First-principles data

* RbYS<sub>2</sub> (R-3m), (0001) plane strained biaxially by +1.6%: DFT-PBEsol out-of-plane strain ε<sub>⊥</sub> for the (0001) orientation -1.018 %
* α-AlF3 (R-3c), -3% biaxial strain in the (0001) plane: DFT-PBEsol out-of-plane strain ε<sub>⊥</sub> for the (0001) orientation 1.122 %
* SiSn (P-6m2), (0001) plane strained biaxially by +0.75%: DFT-r2SCAN out-of-plane strain ε<sub>⊥</sub> for the (0001) orientation -0.223 %
* ScGaN<sub>2</sub> (R-3m), (0001) plane strained biaxially by +2%: DFT-PBEsol out-of-plane strain ε<sub>⊥</sub> for the (0001) orientation -0.956 %
* wurtzite ZnO (P63mc), +1.2% biaxial strain in the (0001) plane: DFT-PBEsol out-of-plane strain ε<sub>⊥</sub> for the (0001) orientation -1.224 %
* Ge<sub>2</sub>STe (R3m), (0001) plane strained biaxially by +0.75%: rev-vdW-DF2 out-of-plane strain ε<sub>⊥</sub> for the (0001) orientation -0.903 %
* MgZnO2 (R3m), +1.5% biaxial strain in the (0001) plane: DFT-PBEsol out-of-plane strain ε<sub>⊥</sub> for the (0001) orientation -1.123 %
* ZnSiN<sub>2</sub> (R3m), (0001) plane strained biaxially by +0.75%: PBE+D3(BJ) out-of-plane strain ε<sub>⊥</sub> for the (0001) orientation -0.370 %
* Ba2N (R-3m), +1.2% biaxial strain in the (0001) plane: DFT-r2SCAN out-of-plane strain ε<sub>⊥</sub> for the (0001) orientation -0.301 %
* alpha-Zr<sub>2</sub>N<sub>2</sub>S, (0001) plane strained biaxially by +2%: DFT-PBEsol out-of-plane strain ε<sub>⊥</sub> for the (0001) orientation -1.552 %
* wurtzite SiC, (0001) plane strained biaxially by +1.6%: DFT-PBEsol out-of-plane strain ε<sub>⊥</sub> for the (0001) orientation -0.318 %
* ScAuGe (P63mc), -3% biaxial strain in the (0001) plane: DFT-PBEsol out-of-plane strain ε<sub>⊥</sub> for the (0001) orientation 2.709 %
* wurtzite InN, (0001) plane strained biaxially by +4.5%: DFT-PBEsol out-of-plane strain ε<sub>⊥</sub> for the (0001) orientation -3.862 %
* NaYSe<sub>2</sub> (R-3m), (0001) plane strained biaxially by -0.8%: DFT-PBEsol out-of-plane strain ε<sub>⊥</sub> for the (0001) orientation 0.631 %
* InAl2N3 (P3m1), +1.5% biaxial strain in the (0001) plane: DFT-PBEsol out-of-plane strain ε<sub>⊥</sub> for the (0001) orientation -0.697 %
* layered lithium cobalt dioxide (R-3m, no. 166), -1.5% biaxial strain in the (0001) plane: DFT-PBEsol out-of-plane strain ε<sub>⊥</sub> for the (0001) orientation 1.035 %
* brucite MgH<sub>2</sub>O<sub>2</sub> (P-3m1), (0001) plane strained biaxially by +2%: PBE+D3(BJ) out-of-plane strain ε<sub>⊥</sub> for the (0001) orientation -0.735 %
* Zn<sub>2</sub>SSe (P3m1), (0001) plane strained biaxially by -1%: DFT-PBEsol out-of-plane strain ε<sub>⊥</sub> for the (0001) orientation 0.632 %
* delafossite AgInO<sub>2</sub> (R-3m), (0001) plane strained biaxially by +0.5%: DFT-PBEsol out-of-plane strain ε<sub>⊥</sub> for the (0001) orientation -0.282 %
* GaBP<sub>2</sub> (P3m1), (0001) plane strained biaxially by +3.6%: DFT-PBEsol out-of-plane strain ε<sub>⊥</sub> for the (0001) orientation -0.875 %
* NiAs-type SnCu, (0001) plane strained biaxially by -1.2%: DFT-PBEsol out-of-plane strain ε<sub>⊥</sub> for the (0001) orientation 0.750 %
* hexagonal La<sub>2</sub>O<sub>2</sub>S (P-3m1), (0001) plane strained biaxially by +2.4%: DFT-r2SCAN out-of-plane strain ε<sub>⊥</sub> for the (0001) orientation -2.049 %
* α-GeTe (R3m), (0001) plane strained biaxially by -2.4%: DFT-r2SCAN out-of-plane strain ε<sub>⊥</sub> for the (0001) orientation 3.250 %
* merenskyite (PdTe<sub>2</sub>), (0001) plane strained biaxially by +0.8%: DFT-PBEsol out-of-plane strain ε<sub>⊥</sub> for the (0001) orientation -0.910 %
* CaCN2 (R-3m), +0.8% biaxial strain in the (0001) plane: DFT-r2SCAN out-of-plane strain ε<sub>⊥</sub> for the (0001) orientation -0.417 %
* Al<sub>2</sub>PAs (P3m1), (0001) plane strained biaxially by +2.4%: DFT-PBEsol out-of-plane strain ε<sub>⊥</sub> for the (0001) orientation -1.166 %
* hcp Ag (P63/mmc), -0.5% biaxial strain in the (0001) plane: DFT-PBEsol out-of-plane strain ε<sub>⊥</sub> for the (0001) orientation 0.418 %
* GaBNP (P3m1), (0001) plane strained biaxially by +3%: DFT-PBEsol out-of-plane strain ε<sub>⊥</sub> for the (0001) orientation -0.647 %
* rosiaite-type PbSb<sub>2</sub>O<sub>6</sub>, (0001) plane strained biaxially by +1%: DFT-PBEsol out-of-plane strain ε<sub>⊥</sub> for the (0001) orientation -1.166 %
* Ga<sub>2</sub>AlN<sub>3</sub> (P3m1), (0001) plane strained biaxially by +1%: DFT-PBEsol out-of-plane strain ε<sub>⊥</sub> for the (0001) orientation -0.412 %
* BeZnSeTe (P3m1), (0001) plane strained biaxially by +0.75%: DFT-PBEsol out-of-plane strain ε<sub>⊥</sub> for the (0001) orientation -0.330 %
* TiP-type ZrAs (P6<sub>3</sub>/mmc), (0001) plane strained biaxially by +3.6%: DFT-PBEsol out-of-plane strain ε<sub>⊥</sub> for the (0001) orientation -3.180 %